Task: estimate the PET-MAD-S 1.6 (machine-learned potential) result for SrCaAgMg (P-1) (2 + 2 superlattice) (remark: doubtful: it relaxed to a cell whose proportions differ from the given one's by over 8%).
Answer: formation energy per atom -0.15 eV atom⁻¹

Q: What does DFT (r2SCAN) give for orthorhombic PtCoRuV (Pmmm)?
A: The formation energy per atom is -0.27 eV atom⁻¹.

Task: estimate the MACE-MPA-0 (machine-learned potential) result for hexagonal CoMnGe (P63/mmc).
Answer: formation energy per atom -0.22 eV atom⁻¹

Task: estimate the MACE-MPA-0 (machine-learned potential) result for rhombohedral IrAgCo6Ta2Nb2 (R3m) (2/2 superlattice).
Answer: formation energy per atom -0.07 eV atom⁻¹

Task: estimate the hybrid DFT (HSE06) result for damiaoite (In2Pt) (remark: doubtful: it includes the strain energy of another functional's geometry).
Answer: formation energy per atom -0.63 eV atom⁻¹

Q: What does DFT-PBEsol give for trigonal Nb2C (P-3m1)?
A: The formation energy per atom is -0.55 eV atom⁻¹.
When Nb2C (phase not stated) is measured, the formation enthalpy is -45.4 kcal/mol, or -0.656 eV/atom (298 K).

Task: estimate the HSE06+D3(BJ) result for tetragonal Nb2S (P4/nmm).
Answer: formation energy per atom -0.89 eV atom⁻¹

Q: What does hybrid DFT (HSE06) give for monoclinic ZnHgS2 (Cm)?
A: The formation energy per atom is -0.57 eV atom⁻¹.

Q: What does DFT (LDA) give for orthorhombic WTaAs2 (Pmc21) (1/1 superlattice) (remark: doubtful: it includes the strain energy of another functional's geometry)?
A: The formation energy per atom is -0.29 eV atom⁻¹.

Q: What does PET-OMAD-S (machine-learned potential) give for monoclinic AuAgV (Cm) (1/1 superlattice)?
A: The formation energy per atom is 0.14 eV atom⁻¹.

Task: estimate the hybrid DFT (HSE06) result for hexagonal GaAlTa2Nb2 (P-6m2) (1/1 superlattice) (remark: doubtful: it includes the strain energy of another functional's geometry).
Answer: formation energy per atom -0.25 eV atom⁻¹

Task: estimate the RPA@PBEsol result for cubic MnTe (Fm-3m) (remark: not the ground state; doubtful: it includes the strain energy of another functional's geometry).
Answer: formation energy per atom -0.29 eV atom⁻¹
Experimentally, MnTe (P63/mmc) has a formation enthalpy of -26.2 kcal/mol, or -0.568 eV/atom (298 K, vaporisation measurements).

Task: estimate the optB88-vdW result for monoclinic Pt6PdCoSi4 (Pm) (remark: doubtful: it includes the strain energy of another functional's geometry).
Answer: formation energy per atom -0.50 eV atom⁻¹

Task: estimate the DFT-PBEsol result for AgHgAlGaO4 (P3m1) (1 + 1 superlattice).
Answer: formation energy per atom -1.63 eV atom⁻¹

Task: estimate the MACE-MPA-0 (machine-learned potential) result for monoclinic SrO2 (C2/c).
Answer: formation energy per atom -2.08 eV atom⁻¹
In the lab, SrO2 (I4/mmm) shows a formation enthalpy of -153.6 kcal/mol (298 K).

Q: What does DFT (LDA) give for CsCl-type RuSi (Pm-3m)?
A: The formation energy per atom is -0.67 eV atom⁻¹.
Experimentally, RuSi (phase not stated) has a formation enthalpy of -67 kJ/mol (298 K).

Task: estimate the DFT-PBEsol result for triclinic AuAgLi2P4 (P1) (2/2 superlattice).
Answer: formation energy per atom -0.31 eV atom⁻¹

Q: What does optPBE-vdW give for β-MoGe2?
A: The formation energy per atom is -0.06 eV atom⁻¹.

Q: What does DFT (LDA) give for AlGaTe2 (P4/nmm) (2 + 2 superlattice) (remark: doubtful: it includes the strain energy of another functional's geometry)?
A: The formation energy per atom is -0.26 eV atom⁻¹.

Task: estimate the DFT-PBEsol result for tetragonal AlMgZn2Y4 (P4/mmm) (2/2 superlattice).
Answer: formation energy per atom -0.32 eV atom⁻¹

Q: What does DFT (LDA) give for rhombohedral GaInAu2Hf2 (R3m) (1/1 superlattice)?
A: The formation energy per atom is -0.46 eV atom⁻¹.

Task: estimate the DFT (r2SCAN) result for RaN2 (C2/c).
Answer: formation energy per atom -0.55 eV atom⁻¹

Task: estimate the PET-OMat-S (machine-learned potential) result for TiCoPdIn (P4/nmm).
Answer: formation energy per atom -0.42 eV atom⁻¹

Q: What does DFT (r2SCAN) give for tetragonal Al2Fe6N (P4/mmm) (remark: doubtful: it includes the strain energy of another functional's geometry)?
A: The formation energy per atom is -0.08 eV atom⁻¹.